Simulation summary

compound & case & functional & remark & result \\
\hline
a free-standing (011) film of 8 cation layers cut from monoclinic (P21/c) ZrO2 & with 1 × (O replaced by NH) on each face per 38 Å² cell & HSE06 on r²SCAN+rVV10 geometries & not checked against measurements; sensitive to the arrangement of H; the k-mesh can miss a band edge & ionisation potential averaged over the two faces 6.65 eV; depth of the conduction band minimum below the vacuum level, averaged over both faces 1.70 eV; calculated energy gap (counting any surface states) 4.95 eV \\
isolated slab with 5 metal-atom layers built from bulk P42/nmc HfO$_{2}$ in the (101) orientation & HCl adsorbed on both surfaces at 1 per 45 Å² each, indexed to lattice parameters 3.6, 3.6 and 5.2 Å & r²SCAN+rVV10 & not checked against measurements; sensitive to the arrangement of H; the k-mesh can miss a band edge & ionisation potential averaged over the two faces 7.67 eV; depth of the conduction band minimum below the vacuum level, averaged over both faces 2.90 eV; calculated energy gap (counting any surface states) 4.78 eV \\
free-standing (001) slab of polar orthorhombic (Pca21) Hf$_{0.5}$Zr$_{0.5}$O$_{2}$ with 12 cation layers & polar along c, Hf and Zr ordered in alternate layers, positive face carrying 1 extra OH⁻ and negative face 1 extra H⁺ per 26 Å² & one-shot HSE06 on r²SCAN+rVV10 orbitals and geometries & not checked against measurements; sensitive to the arrangement of H; the k-mesh can miss a band edge & ionisation potential at the positive polar surface 7.70 eV; ionization energy (IE) at the face with negative polarization charge 7.08 eV; depth of the conduction band minimum below the vacuum level of the positive polar face 2.54 eV; electron affinity (EA) on the face with negative polarisation charge 1.92 eV; calculated energy gap (counting any surface states) 5.17 eV \\
free-standing (110) film of 10 cation layers cut from zinc blende (F-43m) AlN & indexed with a = 4.4 Å, b = 4.4 Å, c = 4.4 Å, no adsorbates & one-shot HSE06 on r²SCAN+rVV10 orbitals and geometries & not checked against measurements; the k-mesh can miss a band edge & ionisation potential averaged over the two faces 6.49 eV; depth of the conduction band minimum below the vacuum level, averaged over both faces 2.47 eV; calculated energy gap (counting any surface states) 4.02 eV \\
6-cation-layer rutile (P42/mnm) TiO$_{2}$(110) slab in vacuum & adsorbate-free (2 × 1) surface unit cell & one-shot HSE06 on r²SCAN+rVV10 orbitals and geometries & this method missed its lab check; the k-mesh can miss a band edge & ionisation energy from the bulk band edge (mean of both faces) 8.14 eV \\